triclinic La8Bi2SbAs3Te2 [P-1] by r2SCAN => density 6.649 g/cm³, mean distance to the nearest neighbour 3.178 Å, lattice constant a 9.085 Å, lattice constant b 9.089 Å, lattice constant c 9.092 Å, mean distance from As to its 6 nearest neighbours 3.187 Å
orthorhombic BeCd3Te2Se2 [Cmm2] by HSE06 => density 5.540 g/cm³, mean distance to the nearest neighbour 2.485 Å, lattice constant a 8.575 Å, lattice constant b 8.723 Å, lattice constant c 6.087 Å, mean distance from Se to its nearest neighbour 2.278 Å
orthorhombic Sr2Mg2GaSn [Pmc21] by r2SCAN => density 4.012 g/cm³, mean distance to the nearest neighbour 3.071 Å, lattice constant a 4.800 Å, lattice constant b 8.769 Å, lattice constant c 8.109 Å, mean distance from Sn to its 9 nearest neighbours 3.251 Å
cubic ordered CoSi0.5Ge1.5 [Pn-3m] by r2SCAN => density 7.170 g/cm³, mean distance to the nearest neighbour 2.392 Å, lattice constant a 5.524 Å, mean distance from Si to its 4 nearest neighbours 2.392 Å, mean distance from Ge to its 4 nearest neighbours 2.392 Å
hexagonal Ba3SrCa2O6 [P-62m] by r2SCAN => density 5.309 g/cm³, mean distance to the nearest neighbour 2.541 Å, lattice constant a 6.214 Å, lattice constant c 6.321 Å, mean distance from Sr to its 6 nearest neighbours 2.595 Å, mean distance from Ca to its 6 nearest neighbours 2.504 Å
Ga6PSb5 [C2] by HSE06 => density 5.364 g/cm³, mean distance to the nearest neighbour 2.539 Å, lattice constant a 13.46 Å, lattice constant b 6.019 Å, lattice constant c 8.525 Å, β of the conventional cell 108.4 °
orthorhombic W2Au10Zn3Pd [Amm2] by r2SCAN => density 16.61 g/cm³, mean distance to the nearest neighbour 2.772 Å, lattice constant a 5.930 Å, lattice constant b 7.646 Å, lattice constant c 11.64 Å, mean distance from Pd to its 12 nearest neighbours 2.871 Å
orthorhombic FeCoB2 [Pmc21] by PBEsol => density 7.428 g/cm³, mean distance to the nearest neighbour 1.951 Å, mean distance from Fe to its 7 nearest neighbours 2.107 Å, mean distance from Co to its 7 nearest neighbours 2.099 Å
orthorhombic ordered Mo0.5W1.5Ru5Cu [Imm2] by r2SCAN => density 13.43 g/cm³, mean distance to the nearest neighbour 2.653 Å, lattice constant a 5.467 Å, lattice constant b 8.636 Å, lattice constant c 9.351 Å, mean distance from W to its 12 nearest neighbours 2.699 Å
Sr2NiPdIn2 [Pmn21] by r2SCAN => density 6.533 g/cm³, mean distance to the nearest neighbour 2.881 Å, lattice constant a 4.543 Å, lattice constant b 7.558 Å, lattice constant c 8.439 Å, mean distance from Pd to its 9 nearest neighbours 3.061 Å
L12 Fe3Ni by PBEsol => density 8.889 g/cm³, mean distance to the nearest neighbour 2.463 Å, lattice constant a 3.483 Å, mean distance from Ni to its 12 nearest neighbours 2.463 Å, mean distance from Fe to its 12 nearest neighbours 2.463 Å
rhombohedral NaLiMgCoF6 [R3] by HSE06 => density 3.375 g/cm³, mean distance to the nearest neighbour 2.020 Å, lattice constant a 5.260 Å, lattice constant c 13.99 Å, mean distance from Li to its 3 nearest neighbours 2.053 Å, mean distance from Na to its 3 nearest neighbours 2.187 Å
trigonal VSnGe [P3212] by r2SCAN => density 7.810 g/cm³, mean distance to the nearest neighbour 2.741 Å, lattice constant a 5.043 Å, lattice constant c 7.016 Å, mean distance from Ge to its 10 nearest neighbours 2.846 Å, mean distance from Sn to its 10 nearest neighbours 2.855 Å
rhombohedral Au3CuSn3 [R-3] by r2SCAN => density 10.84 g/cm³, mean distance to the nearest neighbour 2.718 Å, lattice constant a 7.892 Å, lattice constant c 17.23 Å, mean distance from Cu to its 12 nearest neighbours 3.039 Å
rhombohedral ScIn3Si4O14 [R-3m] by r2SCAN => density 5.782 g/cm³, mean distance to the nearest neighbour 1.856 Å, lattice constant a 6.610 Å, lattice constant c 16.52 Å, mean distance from In to its 2 nearest neighbours 2.043 Å, mean distance from Sc to its 2 nearest neighbours 2.024 Å
orthorhombic La4RuCuAu2 [Pmm2] by r2SCAN => density 8.826 g/cm³, lattice constant a 4.092 Å, lattice constant b 4.702 Å, lattice constant c 10.89 Å, mean distance from Au to its 2 nearest neighbours 2.984 Å
triclinic ordered In0.5Ga0.5Al5N5As [P1] by r2SCAN => density 4.127 g/cm³, mean distance to the nearest neighbour 1.937 Å, lattice constant a 6.179 Å, lattice constant b 6.588 Å, lattice constant c 8.605 Å, mean distance from Ga to its 4 nearest neighbours 2.059 Å
hexagonal LaB4C4 [P-6m2] by r2SCAN => density 3.266 g/cm³, mean distance to the nearest neighbour 1.686 Å, lattice constant a 5.395 Å, lattice constant c 4.643 Å, mean distance from C to its 3 nearest neighbours 1.558 Å, mean distance from B to its 3 nearest neighbours 1.558 Å
orthorhombic Cr3FeCo4 [Fmm2] by PBEsol => density 8.987 g/cm³, mean distance to the nearest neighbour 2.410 Å, lattice constant a 4.885 Å, lattice constant b 7.883 Å, lattice constant c 8.590 Å, mean distance from Cr to its 12 nearest neighbours 2.448 Å
monoclinic ordered RbCuMnTe0.5S1.5 [C2] by HSE06 (remark: not the ground state) => density 4.278 g/cm³, mean distance to the nearest neighbour 2.679 Å, lattice constant a 5.830 Å, lattice constant b 14.39 Å, lattice constant c 5.843 Å, β of the conventional cell 90.69 °
BaN3Br [P21/m] by HSE06 => density 4.103 g/cm³, mean distance to the nearest neighbour 1.946 Å, lattice constant a 5.715 Å, lattice constant b 4.580 Å, lattice constant c 8.163 Å, β of the conventional cell 100.9 °
monoclinic Pd3Au3InSb [Pm] by PBEsol => density 14.00 g/cm³, mean distance to the nearest neighbour 2.797 Å, lattice constant a 5.685 Å, lattice constant b 4.751 Å, lattice constant c 5.700 Å, β of the conventional cell 117.9 °
Rh2Sn3Pb [Fmm2] by r2SCAN => density 10.48 g/cm³, mean distance to the nearest neighbour 2.806 Å, mean distance from Sn to its 15 nearest neighbours 3.265 Å, mean distance from Pb to its 15 nearest neighbours 3.273 Å
triclinic ordered BeGe0.5Si0.5As0.5P1.5 [P1] by r2SCAN => density 3.378 g/cm³, mean distance to the nearest neighbour 2.211 Å, lattice constant a 5.201 Å, lattice constant b 5.208 Å, lattice constant c 6.366 Å, mean distance from P to its 4 nearest neighbours 2.237 Å
tetragonal MgAg2SiS4 [I-42m] by r2SCAN => density 3.806 g/cm³, mean distance to the nearest neighbour 2.281 Å, lattice constant a 5.461 Å, lattice constant c 11.60 Å, mean distance from S to its 4 nearest neighbours 2.425 Å
Zn2CdHgAs8 [C222] by r2SCAN => density 6.132 g/cm³, mean distance to the nearest neighbour 2.504 Å, lattice constant a 10.84 Å, lattice constant b 11.42 Å, lattice constant c 4.563 Å, mean distance from Cd to its 4 nearest neighbours 2.741 Å
orthorhombic Ag6Au2Al [Immm] by r2SCAN => density 11.57 g/cm³, mean distance to the nearest neighbour 2.782 Å, lattice constant a 4.189 Å, lattice constant b 8.484 Å, lattice constant c 8.629 Å, mean distance from Ag to its 12 nearest neighbours 2.890 Å
orthorhombic TaW3Mo4Ru4Pt4 [Immm] by r2SCAN => density 15.93 g/cm³, mean distance to the nearest neighbour 2.737 Å, lattice constant a 7.824 Å, lattice constant b 7.829 Å, lattice constant c 7.830 Å, mean distance from W to its 12 nearest neighbours 2.759 Å
InGaAl2B2Sb6 [C2] by r2SCAN => density 5.230 g/cm³, mean distance to the nearest neighbour 2.527 Å, lattice constant a 5.879 Å, lattice constant b 18.20 Å, lattice constant c 5.880 Å, β of the conventional cell 90.17 °
RuCo5Cu2 [Immm] by r2SCAN => density 9.337 g/cm³, mean distance to the nearest neighbour 2.523 Å, lattice constant a 5.047 Å, lattice constant b 5.110 Å, lattice constant c 7.211 Å, mean distance from Co to its 12 nearest neighbours 2.543 Å
monoclinic Li2CdCoN2 [Cm] by r2SCAN (remark: doubtful: a missing or small moment may come from starting with too little spin, or none) => density 5.251 g/cm³, mean distance to the nearest neighbour 2.003 Å, mean distance from Cd to its 10 nearest neighbours 2.787 Å
monoclinic Ga3B5In4P8As4 [C2] by r2SCAN => density 4.730 g/cm³, mean distance to the nearest neighbour 2.173 Å, lattice constant a 7.378 Å, lattice constant b 32.46 Å, lattice constant c 5.215 Å, β of the conventional cell 134.5 °